{"compound": "VMnIn2", "space_group": "F-43m", "method": "rSCAN", "D(E) averaged from about 0.2 eV below to about 0.2 eV above E_F [states/eV per atom]": 0.978, "average v_F [10⁵ m/s]": 3.292, "spin polarisation near the Fermi level [%]": 13.51, "highest spin moment of any atom [μB]": 4.037}
{"compound": "Ir2RhAl3", "space_group": "Cmmm", "method": "r²SCAN+rVV10", "D(E) averaged from about 0.2 eV below to about 0.2 eV above E_F [states/eV per atom]": 0.287}
{"compound": "Ga₂AlP₂As", "space_group": "P3̄m1", "system": "under 3 GPa pressure", "method": "DFT-PBEsol", "D(E) averaged from about 0.2 eV below to about 0.2 eV above E_F [states/eV per atom]": 0.413}
{"compound": "WTi₂Al", "space_group": "P4₂/mmc", "system": "in the unit cell of WMo₂Al", "method": "DFT-HSE06", "D(E) averaged from about 0.2 eV below to about 0.2 eV above E_F [states/eV per atom]": 1.085}
{"compound": "C11b Cr₂Al", "space_group": "I4/mmm", "system": "uniaxial [100] strain of +2%", "method": "DFT-r2SCAN", "D(E) averaged from about 0.2 eV below to about 0.2 eV above E_F [states/eV per atom]": 0.794, "average v_F [10⁵ m/s]": 2.940, "strain energy [meV per atom]": 4.529, "uniaxial tensile stress (negative in compression) [GPa]": 5.717}
{"compound": "ScRh₂Pt", "space_group": "P4/mmm", "method": "DFT-PBEsol", "D(E) averaged from about 0.2 eV below to about 0.2 eV above E_F [states/eV per atom]": 0.829, "average v_F [10⁵ m/s]": 4.483, "arithmetic mean of the Voigt and Reuss shear moduli [GPa]": 114.1, "isotropic Young's modulus in the Voigt–Reuss–Hill (VRH) scheme [GPa]": 291.7, "c11 [GPa]": 328.2, "c12 [GPa]": 158.1}
{"compound": "Sc3AlC", "space_group": "P63/mmc", "method": "HSE12", "D(E) averaged from about 0.2 eV below to about 0.2 eV above E_F [states/eV per atom]": 0.109}
{"compound": "Ag₂AsS₃", "space_group": "Imm2", "system": "under biaxial strain of -4.5% in the (100) plane, other dimensions fixed", "method": "DFT-PBEsol", "remark": "doubtful: the average over energy may be far from the value at the Fermi level itself, and can even change the other way", "D(E) averaged from about 0.2 eV below to about 0.2 eV above E_F [states/eV per atom]": 0.531}
{"compound": "CoB", "space_group": "Pnma", "system": "+4.5% shear strain between [001] and [010]", "method": "WC", "D(E) averaged from about 0.2 eV below to about 0.2 eV above E_F [states/eV per atom]": 0.224}
{"compound": "TiW₅Sb₂", "space_group": "P4̄m2", "method": "HSEsol", "D(E) averaged from about 0.2 eV below to about 0.2 eV above E_F [states/eV per atom]": 0.401}
{"compound": "Ge₆SiC", "space_group": "R3m", "method": "MS-B86bl", "D(E) averaged from about 0.2 eV below to about 0.2 eV above E_F [states/eV per atom]": 0.060}
{"compound": "WTaN2", "space_group": "P3m1", "method": "DFT-PBEsol", "D(E) averaged from about 0.2 eV below to about 0.2 eV above E_F [states/eV per atom]": 0.761, "average v_F [10⁵ m/s]": 2.837, "direction-averaged ω_p [eV]": 4.162, "in-plane Drude plasma frequency [eV]": 4.393, "Drude plasma energy ħω_p along the c axis [eV]": 3.658, "direction-averaged resistivity scaling figure of merit (ρ_0λ) [10⁻¹⁶ Ω m²]": 9.396}